First-principles data

* Sr3Sn4Se7 in Cm: r²SCAN+rVV10 formation energy from the elements -1.26 eV atom⁻¹
* GdYCu<sub>4</sub> in Imm2: r2SCAN meta-GGA highest magnetic moment on any atom 7.12 Bohr magnetons, net magnetization 0.81 T, abs(P(E<sub>F</sub>)) 4 %
* Zr3Si5 on Si, 2/3 Ga in plane 2, doped to 3 × 10²⁰ cm⁻³: DFT (PBEsol) interfacial work of separation 2.81 J/m2
* IrZnGa in Pnma: r2SCAN meta-GGA average volume per atom 14.1 Å³/atom
* HfTi<sub>2</sub>(11-21) surface in P6/mmm: r2SCAN meta-GGA specific surface energy 2.17 J/m2
* 10 µm 4H-AlGaN<sub>2</sub> drift layer doped at 2×10¹⁵ cm⁻³: Quantum ESPRESSO (PBE) breakdown voltage 2890 V, critical electric field strength E<sub>cr</sub> 3.09 MV/cm, log10 of the tunneling current density at breakdown -2.55 A/cm², threshold energy for hole-initiated impact ionization 3.69 eV
* PtSnSb in P2/m: r2SCAN meta-GGA average volume per atom 23.7 Å³/atom
* BaPd<sub>4</sub>Cd in Cmmm: r2SCAN meta-GGA formation energy from the elements -0.51 eV atom⁻¹
* Zr<sub>2</sub>MoTc(100) surface in Fm-3m: r²SCAN+rVV10 specific surface energy 2.57 J/m2
* Sr<sub>2</sub>InN in Pmma: r²SCAN+rVV10 average volume per atom 27.2 Å³/atom
* SrPtAl<sub>2</sub>(010) surface in Cmcm: r2SCAN meta-GGA specific surface energy 0.84 J/m2
* BN: monolayer hexagonal BN with 3 C and 1 O added, and 3 B removed, structure 185332: our DFT code (PBEsol) energy referenced to the starting point -4.05 eV